Calculated properties

- AuGeTaO₅ [C2/c, No. 15]: MACE-MPA-0 (machine-learned potential) frequency of the lowest Γ-point optical mode (negative values denote imaginary frequencies) -108.8 cm⁻¹
- ScRh₂Pt [P4/mmm, No. 123]: PBEsol frequency of the lowest Γ-point optical mode (negative values denote imaginary frequencies) 152.1 cm⁻¹, basal-plane resistivity due to electron-phonon scattering at 300 K 12.24 uOhm cm, c-axis electron-phonon resistivity at 300 K 10.86 uOhm cm, EPC constant λ 0.348, average distance an electron travels between collisions at 300 K 6.865 nm
- NaLaS₂ (sodium lanthanum sulfide) [R3̄m, No. 166]: PBEsol frequency of the lowest Γ-point optical mode (negative values denote imaginary frequencies) 112.7 cm⁻¹
- SiGe₅P₆ [Cm, No. 8]: rVV10 frequency of the lowest Γ-point optical mode (negative values denote imaginary frequencies) 74.12 cm⁻¹